Calculated properties

crystal, space group, case, functional, remark, result
trigonal TiZrHfTe6, #156, -, r2SCAN+rVV10, -, a 3.918 angstrom; c 20.00 angstrom; volumetric mass density 6.766 g cm⁻³; average nearest-neighbor distance 2.852 angstrom
rhombohedral MoCoMn2O6, #146, -, MACE-MPA-0 (machine-learned potential), doubtful: it relaxed to a cell whose proportions differ from the given one's by over 8%, lowest q = 0 optical phonon frequency ν_opt (minus sign if imaginary) 77.18 cm^-1
orthorhombic Pt2MgBaO6, #38, -, MACE-MPA-0 (machine-learned potential), -, formation enthalpy -1.4 eV per atom
tetragonal ZnNaAsO4, #82, under uniaxial strain of -1% in the [100] direction, PBEsol, -, lowest q = 0 optical phonon frequency ν_opt (minus sign if imaginary) 115.2 cm^-1; average ε∞ 2.947; directionally averaged long-wavelength refractive index 1.717